DFT results

compound & symmetry & method & result \\
\hline
tetragonal La3Pd2Si2N3 & #139 & r2SCAN meta-GGA & interband part of Im ε(ω) at a photon energy of 0.5 eV 18; interband part of Im ε(ω) at a photon energy of 0.75 eV 6.7; interband part of Im ε(ω) at a photon energy of 1 eV 7.2; interband part of Im ε(ω) at a photon energy of 1.25 eV 6.9; interband part of Im ε(ω) at a photon energy of 1.5 eV 9.6; interband part of Im ε(ω) at a photon energy of 2 eV 5.2 \\
LaHfZrN3 & P21/m & r2SCAN meta-GGA & interband part of Im ε(ω) at a photon energy of 3 eV 5.4; interband part of Im ε(ω) at a photon energy of 5 eV 6.5 \\
tetragonal CaInGa2 & #123 & r2SCAN meta-GGA & interband part of Im ε(ω) at a photon energy of 3 eV 5.3; interband part of Im ε(ω) at a photon energy of 5 eV 3.7 \\
BaCo2Si2 & I4/mmm & r2SCAN meta-GGA & interband part of Im ε(ω) at a photon energy of 3 eV 12; interband part of Im ε(ω) at a photon energy of 5 eV 6.2 \\
ScMgRhIn3 & Pmma & r2SCAN meta-GGA & interband part of Im ε(ω) at a photon energy of 3 eV 17; interband part of Im ε(ω) at a photon energy of 5 eV 7.1 \\
trigonal Co2Si3 & #164 & r2SCAN meta-GGA & interband part of Im ε(ω) at a photon energy of 3 eV 13; interband part of Im ε(ω) at a photon energy of 5 eV 9.6 \\
tetragonal YbZn11 & #141 & r2SCAN meta-GGA & interband part of Im ε(ω) at a photon energy of 0.5 eV 93; interband part of Im ε(ω) at a photon energy of 0.75 eV 61; interband part of Im ε(ω) at a photon energy of 1 eV 47; interband part of Im ε(ω) at a photon energy of 1.25 eV 54; interband part of Im ε(ω) at a photon energy of 1.5 eV 53; interband part of Im ε(ω) at a photon energy of 2 eV 45 \\
tetragonal Pd12Bi3Sb & #123 & r2SCAN meta-GGA & interband part of Im ε(ω) at a photon energy of 3 eV 11; interband part of Im ε(ω) at a photon energy of 5 eV 7.4 \\
tetragonal Zr4Pt2O & #139 & r2SCAN meta-GGA & interband part of Im ε(ω) at a photon energy of 3 eV 13; interband part of Im ε(ω) at a photon energy of 5 eV 12 \\
La3Ag9Au2 & Immm & r2SCAN meta-GGA & interband part of Im ε(ω) at a photon energy of 0.5 eV 95; interband part of Im ε(ω) at a photon energy of 0.75 eV 51; interband part of Im ε(ω) at a photon energy of 1 eV 32; interband part of Im ε(ω) at a photon energy of 1.25 eV 26; interband part of Im ε(ω) at a photon energy of 1.5 eV 20; interband part of Im ε(ω) at a photon energy of 2 eV 12 \\
hexagonal Ta4C2PS & #187 & r2SCAN meta-GGA & interband part of Im ε(ω) at a photon energy of 0.5 eV 38; interband part of Im ε(ω) at a photon energy of 0.75 eV 44; interband part of Im ε(ω) at a photon energy of 1 eV 64; interband part of Im ε(ω) at a photon energy of 1.25 eV 46; interband part of Im ε(ω) at a photon energy of 1.5 eV 31; interband part of Im ε(ω) at a photon energy of 2 eV 14 \\
rhombohedral Y3Rh8In & #160 & r2SCAN meta-GGA & interband part of Im ε(ω) at a photon energy of 3 eV 13; interband part of Im ε(ω) at a photon energy of 5 eV 7.7 \\